Simulation summary

GdSiO3(OH) (P21/c), 155Gd Mössbauer spectrum / r2SCAN / gadolinium isomer shift δIS (rel. to source in SmPd₃ matrix): 0.55 mm/s / Gd quadrupole coupling constant: -8.11 mm/s / principal component of the electric field gradient at the gadolinium site: -18.4 ×10²¹ V/m² / asymmetry parameter of the electric field gradient at Gd: 0.90
GdYbRh₂B₂N₂ (P4mm, tetragonal), 155Gd nuclear gamma resonance (NGR) spectrum / r2SCAN / gadolinium isomer shift δIS (rel. to source in SmPd₃ matrix): 0.54 mm/s / Gd quadrupole coupling constant: -8.46 mm/s / principal component of the electric field gradient at the gadolinium site: -19.2 ×10²¹ V/m² / asymmetry parameter of the electric field gradient at Gd: 0.00
RbGdHgSe₃ (Cmcm, orthorhombic), 155Gd nuclear gamma resonance (NGR) spectrum / r2SCAN+rVV10 / gadolinium isomer shift δIS (rel. to source in SmPd₃ matrix): 0.55 mm/s / Gd quadrupole coupling constant: 3.54 mm/s / principal component of the electric field gradient at the gadolinium site: 8.05 ×10²¹ V/m² / asymmetry parameter of the electric field gradient at Gd: 0.15
CsGdCdTe3 (Cmcm), 155Gd Mössbauer spectrum / r2SCAN+rVV10 / gadolinium isomer shift δIS (rel. to source in SmPd₃ matrix): 0.55 mm/s / Gd quadrupole coupling constant: 3.00 mm/s / principal component of the electric field gradient at the gadolinium site: 6.81 ×10²¹ V/m² / asymmetry parameter of the electric field gradient at Gd: 0.05
GdMn₂Ge₂ (I4/mmm, tetragonal), 155Gd nuclear gamma resonance (NGR) spectrum / r2SCAN / gadolinium isomer shift δIS (rel. to source in SmPd₃ matrix): 0.61 mm/s / Gd quadrupole coupling constant: -1.08 mm/s / principal component of the electric field gradient at the gadolinium site: -2.45 ×10²¹ V/m² / asymmetry parameter of the electric field gradient at Gd: 0.88
GdPt2 (Fd-3m), 155Gd Mössbauer spectrum / r2SCAN / gadolinium isomer shift δIS (rel. to source in SmPd₃ matrix): 0.24 mm/s / Gd quadrupole coupling constant: 0.00 mm/s
GdNi3Al9 (R32), 155Gd Mössbauer spectrum / r2SCAN / gadolinium isomer shift δIS (rel. to source in SmPd₃ matrix): 0.49 mm/s / Gd quadrupole coupling constant: -0.17 mm/s / principal component of the electric field gradient at the gadolinium site: -0.38 ×10²¹ V/m² / asymmetry parameter of the electric field gradient at Gd: 0.00
GdLuS₃ (Cmcm, orthorhombic), 155Gd nuclear gamma resonance (NGR) spectrum / r2SCAN / gadolinium isomer shift δIS (rel. to source in SmPd₃ matrix): 0.59 mm/s / Gd quadrupole coupling constant: -4.67 mm/s / principal component of the electric field gradient at the gadolinium site: -10.6 ×10²¹ V/m² / asymmetry parameter of the electric field gradient at Gd: 0.93
GdYAgIn (F4̄3m, cubic), 155Gd nuclear gamma resonance (NGR) spectrum / r2SCAN / gadolinium isomer shift δIS (rel. to source in SmPd₃ matrix): 0.35 mm/s / Gd quadrupole coupling constant: 1.36 mm/s / principal component of the electric field gradient at the gadolinium site: 3.10 ×10²¹ V/m² / asymmetry parameter of the electric field gradient at Gd: 0.00
GdSeCl (Pmmn), 155Gd Mössbauer spectrum / r2SCAN+rVV10 / gadolinium isomer shift δIS (rel. to source in SmPd₃ matrix): 0.54 mm/s / Gd quadrupole coupling constant: -2.31 mm/s / principal component of the electric field gradient at the gadolinium site: -5.24 ×10²¹ V/m² / asymmetry parameter of the electric field gradient at Gd: 0.07
GdICl₂ (C2/m, monoclinic), 155Gd nuclear gamma resonance (NGR) spectrum / r2SCAN+rVV10 / gadolinium isomer shift δIS (rel. to source in SmPd₃ matrix): 0.53 mm/s / Gd quadrupole coupling constant: -1.80 mm/s / principal component of the electric field gradient at the gadolinium site: -4.10 ×10²¹ V/m² / asymmetry parameter of the electric field gradient at Gd: 0.18
Gd₃ScO (Pm3̄m, cubic), 155Gd nuclear gamma resonance (NGR) spectrum / r2SCAN / gadolinium isomer shift δIS (rel. to source in SmPd₃ matrix): 0.21 mm/s
hexagonal GdSi₂, 155Gd nuclear gamma resonance (NGR) spectrum / r2SCAN / gadolinium isomer shift δIS (rel. to source in SmPd₃ matrix): 0.67 mm/s / Gd quadrupole coupling constant: -1.48 mm/s / principal component of the electric field gradient at the gadolinium site: -3.35 ×10²¹ V/m² / asymmetry parameter of the electric field gradient at Gd: 0.00
pyrochlore Gd₂Mn₂O₇, 155Gd nuclear gamma resonance (NGR) spectrum / r2SCAN / gadolinium isomer shift δIS (rel. to source in SmPd₃ matrix): 0.52 mm/s / Gd quadrupole coupling constant: -11.85 mm/s / principal component of the electric field gradient at the gadolinium site: -26.9 ×10²¹ V/m² / asymmetry parameter of the electric field gradient at Gd: 0.00
SrGdCuTe2Se (Cmcm), 155Gd Mössbauer spectrum / r2SCAN+rVV10 / gadolinium isomer shift δIS (rel. to source in SmPd₃ matrix): 0.56 mm/s / Gd quadrupole coupling constant: -1.14 mm/s / principal component of the electric field gradient at the gadolinium site: -2.60 ×10²¹ V/m² / asymmetry parameter of the electric field gradient at Gd: 0.38
K2LiGdCl6 (Fm-3m), 155Gd Mössbauer spectrum / r2SCAN+rVV10 / gadolinium isomer shift δIS (rel. to source in SmPd₃ matrix): 0.49 mm/s / Gd quadrupole coupling constant: 0.00 mm/s
GdNiCuSi2 (I-4m2), 155Gd Mössbauer spectrum / r2SCAN / gadolinium isomer shift δIS (rel. to source in SmPd₃ matrix): 0.54 mm/s / Gd quadrupole coupling constant: 0.39 mm/s / principal component of the electric field gradient at the gadolinium site: 0.88 ×10²¹ V/m² / asymmetry parameter of the electric field gradient at Gd: 0.00
CsGdCoO₃ (Cmcm, orthorhombic), 155Gd nuclear gamma resonance (NGR) spectrum / r2SCAN / gadolinium isomer shift δIS (rel. to source in SmPd₃ matrix): 0.51 mm/s / Gd quadrupole coupling constant: 9.42 mm/s / principal component of the electric field gradient at the gadolinium site: 21.4 ×10²¹ V/m² / asymmetry parameter of the electric field gradient at Gd: 0.61
orthorhombic GdMnO₃, 155Gd nuclear gamma resonance (NGR) spectrum / r2SCAN / gadolinium isomer shift δIS (rel. to source in SmPd₃ matrix): 0.55 mm/s / Gd quadrupole coupling constant: -5.22 mm/s / principal component of the electric field gradient at the gadolinium site: -11.9 ×10²¹ V/m² / asymmetry parameter of the electric field gradient at Gd: 0.27
Rb₂GdF₅ (Pnma, orthorhombic), 155Gd nuclear gamma resonance (NGR) spectrum / r2SCAN / gadolinium isomer shift δIS (rel. to source in SmPd₃ matrix): 0.58 mm/s / Gd quadrupole coupling constant: -4.89 mm/s / principal component of the electric field gradient at the gadolinium site: -11.1 ×10²¹ V/m² / asymmetry parameter of the electric field gradient at Gd: 0.34
Gd₂CoGa₈ (P4/mmm, tetragonal), 155Gd nuclear gamma resonance (NGR) spectrum / r2SCAN / gadolinium isomer shift δIS (rel. to source in SmPd₃ matrix): 0.54 mm/s / Gd quadrupole coupling constant: 0.15 mm/s / principal component of the electric field gradient at the gadolinium site: 0.33 ×10²¹ V/m² / asymmetry parameter of the electric field gradient at Gd: 0.98
SrGdAl₃O₇ melilite (Cmm2, orthorhombic), 155Gd nuclear gamma resonance (NGR) spectrum / r2SCAN / gadolinium isomer shift δIS (rel. to source in SmPd₃ matrix): 0.59 mm/s / Gd quadrupole coupling constant: -11.53 mm/s / principal component of the electric field gradient at the gadolinium site: -26.2 ×10²¹ V/m² / asymmetry parameter of the electric field gradient at Gd: 0.33
GdZnGa (P6₃/mmc, hexagonal), 155Gd nuclear gamma resonance (NGR) spectrum / r2SCAN / gadolinium isomer shift δIS (rel. to source in SmPd₃ matrix): 0.49 mm/s / Gd quadrupole coupling constant: -1.63 mm/s / principal component of the electric field gradient at the gadolinium site: -3.70 ×10²¹ V/m² / asymmetry parameter of the electric field gradient at Gd: 0.00
CsGdSeS (P6₃mc, hexagonal), 155Gd nuclear gamma resonance (NGR) spectrum / r2SCAN+rVV10 / gadolinium isomer shift δIS (rel. to source in SmPd₃ matrix): 0.52 mm/s / Gd quadrupole coupling constant: 2.06 mm/s / principal component of the electric field gradient at the gadolinium site: 4.67 ×10²¹ V/m² / asymmetry parameter of the electric field gradient at Gd: 0.01
GdFe4Al8 (I4/mmm), 155Gd Mössbauer spectrum / r2SCAN / gadolinium isomer shift δIS (rel. to source in SmPd₃ matrix): 0.44 mm/s / Gd quadrupole coupling constant: 3.57 mm/s / principal component of the electric field gradient at the gadolinium site: 8.12 ×10²¹ V/m² / asymmetry parameter of the electric field gradient at Gd: 0.00
Na₃GdBr₃Cl₃ (R3, rhombohedral), 155Gd nuclear gamma resonance (NGR) spectrum / r2SCAN+rVV10 / gadolinium isomer shift δIS (rel. to source in SmPd₃ matrix): 0.53 mm/s / Gd quadrupole coupling constant: 0.49 mm/s / principal component of the electric field gradient at the gadolinium site: 1.12 ×10²¹ V/m² / asymmetry parameter of the electric field gradient at Gd: 0.00
C₆H₉GdO₉ (P2₁, monoclinic), 155Gd nuclear gamma resonance (NGR) spectrum / r2SCAN+rVV10 / gadolinium isomer shift δIS (rel. to source in SmPd₃ matrix): 0.60 mm/s / Gd quadrupole coupling constant: -1.95 mm/s / principal component of the electric field gradient at the gadolinium site: -4.44 ×10²¹ V/m² / asymmetry parameter of the electric field gradient at Gd: 0.58
GdAu₂O₄ (C2/c, monoclinic), 155Gd nuclear gamma resonance (NGR) spectrum / r2SCAN / gadolinium isomer shift δIS (rel. to source in SmPd₃ matrix): 0.55 mm/s / Gd quadrupole coupling constant: -1.19 mm/s / principal component of the electric field gradient at the gadolinium site: -2.70 ×10²¹ V/m² / asymmetry parameter of the electric field gradient at Gd: 0.51
CsGdHgTe3 (Cmcm), 155Gd Mössbauer spectrum / r2SCAN+rVV10 / gadolinium isomer shift δIS (rel. to source in SmPd₃ matrix): 0.57 mm/s / Gd quadrupole coupling constant: 3.12 mm/s / principal component of the electric field gradient at the gadolinium site: 7.09 ×10²¹ V/m² / asymmetry parameter of the electric field gradient at Gd: 0.27
tetragonal NaGdW₂O₈ (I4̄, tetragonal), 155Gd nuclear gamma resonance (NGR) spectrum / r2SCAN / gadolinium isomer shift δIS (rel. to source in SmPd₃ matrix): 0.59 mm/s / Gd quadrupole coupling constant: -3.45 mm/s / principal component of the electric field gradient at the gadolinium site: -7.84 ×10²¹ V/m² / asymmetry parameter of the electric field gradient at Gd: 0.00
GdZnAl (P6₃/mmc, hexagonal), 155Gd nuclear gamma resonance (NGR) spectrum / r2SCAN / gadolinium isomer shift δIS (rel. to source in SmPd₃ matrix): 0.45 mm/s / Gd quadrupole coupling constant: -2.77 mm/s / principal component of the electric field gradient at the gadolinium site: -6.29 ×10²¹ V/m² / asymmetry parameter of the electric field gradient at Gd: 0.00
cubic GdAlO₃, 155Gd nuclear gamma resonance (NGR) spectrum / r2SCAN / gadolinium isomer shift δIS (rel. to source in SmPd₃ matrix): 0.68 mm/s / Gd quadrupole coupling constant: 0.00 mm/s